{"compound": "MnTl2SiPo4", "space_group": "I-42m", "method": "r2SCAN+rVV10", "sizes of spin moments (with spin-orbit coupling, Mn) [μB]": 4.41}